DFT results

According to r²SCAN+rVV10//rev-vdW-DF2, the reaction CH2CH* → CH2C* + H* on Al-terminated RuAl(100) (remark: the same calculation in rev-vdW-DF2 missed its lab check) has an activation barrier from the adsorbed reactant of 1.02 eV. At the RPBE//rev-vdW-DF2 level, the dissociation of adsorbed CFO into adsorbed CF and O on W(110) shows an activation barrier from the adsorbed reactant of 0.26 eV.